DFT results

Q: What does ωB97M-V without VV10//ωB97X-D3(BJ) give for gaseous InMe2(OSiMe3) (name: dimethyl(trimethylsiloxo)indium) (remark: not checked against measurements)?
A: The electronic contribution to the mean static polarizability is 18.9 Å^3.

Q: What does LAK on r²SCAN geometries give for an O atom (neighbours In at 2.07 Å (which has 4 O), Ga at 2.07 Å (5 O), Zn at 2.09 Å (4 O), Zn at 2.13 Å (3 O); 2.93 Å from the defect) at an O vacancy (charge +1; the missing O was bonded to 1 In and 2 Zn; nearest metals Zn at 1.7 Å, In at 2.2 Å, Zn at 2.3 Å, Zn at 3.7 Å and In at 4.0 Å) in low-density amorphous structure of InGaZnO4 at 5.24 grams per cubic centimetre (remark: not checked against measurements; a learned potential made the glass; this form is never the stable one in HSE06)?
A: The isotropic hyperfine interaction constant of the ¹⁷O nucleus is -31.9 MHz, the ¹⁷O hyperfine coupling Axx (smallest-magnitude principal value) is -23.5 MHz, the oxygen-17 principal hyperfine parameter A of intermediate magnitude is -23.8 MHz and the ¹⁷O hyperfine coupling Azz (largest-magnitude principal value) is -48.3 MHz.